First-principles data

When the (110) surface of Pt5Pd3 (space group P4/mmm) (5.9 Å film) is calculated with r2SCAN+rVV10, the calculated band gap is 0.00 eV. We ran r2SCAN meta-GGA on the HfCoNiIn(110) surface (space group #216) (6.6 Å thick film) (remark: doubtful) and found that its surface energy is 1.89 J/m2. When the Sc4PtCu2Al(11-20) surface (space group #166) (11.5 Å thick film) is calculated with r2SCAN meta-GGA, the density of states within about 0.2 eV of the Fermi level is 0.750 states/eV per atom. When WCo4Al (space group #164) is calculated with EAM (force field) (remark: without LO-TO splitting), the highest zone-center phonon is 405 cm-1. We ran HSEsol on the CaPtAl(100) surface (space group #62) (3.5 Å thick film) and found that its work function is 3.62 eV. We ran r2SCAN meta-GGA on a neutral Zn-on-Ti antisite (site 2 of 2) in Ti3Pt2PdZnIn2 (space group #38) (supercell size: 27 atoms, reference: pure elements) and found that its formation energy is 1.14 eV. When Ge-site Al in HfGe (space group #225) (substituted fraction x = 1/16) is calculated with r2SCAN+SOC, the density of states within about 0.4 eV of the Fermi level is 0.220 states/eV per atom. When CeY2Cd9 (space group #71) is calculated with r2SCAN meta-GGA, the density of states within about 0.4 eV of the Fermi level is 0.428 states/eV per atom, the spin polarisation near the Fermi level is 26.07 % and the largest spin moment on one atom is 1.011 μB. When the YScInN3(001) surface (space group #129) (13.9 Å thick film) is calculated with HSE06 hybrid DFT, the mean distance to the nearest neighbour is 2.244 Å, the distance between the film's outermost nuclei is 11.34 Å and the shortest distance between two atoms is 2.164 Å. When K2PbSeTe (space group P21/m) is calculated with DFT (PBEsol), the lowest optical phonon at the zone centre (negative if imaginary) is 31.09 cm⁻¹. When NaBaSr3Ta3O12 (space group #166) is calculated with r2SCAN+rVV10, the formation energy is -3.21 eV/atom. We ran r2SCAN meta-GGA on a neutral Sb vacancy (site 1 of 4) in In6AlSb7 (space group I-4m2) (28-atom cell, from the pure elements) and found that its formation energy is 2.27 eV. We ran r2SCAN meta-GGA on the ordered Ga0.5Al0.5P(0001) surface (space group #166) (12.9 Å thick film) and found that its surface energy is 1.63 J/m2. We ran DFT (PBEsol) on the perovskite NaCoF3(100) surface (11.2 Å thick film) (remark: not the ground state) and found that its ionization potential is 4.82 eV. When MgCu5Ga2 (space group P4/mmm) is calculated with r2SCAN meta-GGA, the density of states within about 0.4 eV of the Fermi level is 0.245 states/eV per atom. We ran WC on the RbK2OsO4(100) surface (space group #119) (15.8 Å thick film) and found that its largest spin moment on one atom is 0.663 μB. When a neutral Se vacancy (site 2 of 2) in Y6Ge2Se3S (space group P-1) (36-atom cell) is calculated with HSE06 hybrid DFT, the density of states within about 0.4 eV of the Fermi level is 0.266 states/eV per atom. We ran vdW-DF3-opt2 on a neutral In-on-Hf antisite (next to 2 Hf, 2 In and 10 Zn) in Hf2Zn3In (space group Fmmm) (36-atom cell) and found that its density of states within about 0.4 eV of the Fermi level is 0.461 states/eV per atom. When the (001) surface of Ir5Rh4 (space group Immm) (17.1 Å film) is calculated with r2SCAN meta-GGA, the surface energy is 3.04 J/m2. We ran PBE0@PBE on the wolframite-type MgWO4(001) surface (4.9 Å thick film) and found that its electron affinity is 2.32 eV. When a neutral missing Ga atom (4-fold site) in VGa2O4 (space group #74) (28-atom simulation cell) is calculated with r2SCAN meta-GGA, the mean outward shift of the defect site's first shell of neighbours is 0.190 Å and the largest shift of a host atom is 0.229 Å. When Mg2GaIn3O8 (space group #160) is calculated with LAK, the hole mass (harmonic mean over directions) is 1.404 m_e. When the Pb2Sn2S3Se(10-10) surface (space group #166) (3.6 Å thick film) is calculated with SevenNet-0 (machine-learned potential), the surface energy is 0.31 J/m2. We ran WC on the Li2PtH6(111) surface (space group #225) (3.8 Å thick film) (remark: doubtful: it includes the strain energy of another functional's geometry) and found that its surface energy is 0.22 J/m2.